- amorphous InGaZnO₄ with a low mass density of 5.24 g cm⁻³, O atom (bonded to 2 In, 1 Ga and 1 Zn at 1.89 to 2.50 Å), defect-free, melt-quenched sample 8: r2SCAN with semicore states (remark: such values missed their lab check; a learned potential made the glass) ¹⁷O quadrupolar coupling constant C_Q 2.66 MHz
- Ga-Zn-O in the amorphous phase (Ga:Zn at. ratio 1:1), O atom (bonded to 2 Ga and 1 Zn; 1.88 Å from the defect) at an O vacancy holding two H (charge +2; as one H on metal and a hydroxyl; the missing O was bonded to 2 Ga and 1 Zn; nearest metals Ga at 1.7 Å, Ga at 2.1 Å, Zn at 2.2 Å, Zn at 3.3 Å and Zn at 3.5 Å): LAK on r2SCAN geometries (remark: such values missed their lab check; a learned potential made the glass) ¹⁷O quadrupolar coupling constant C_Q 3.71 MHz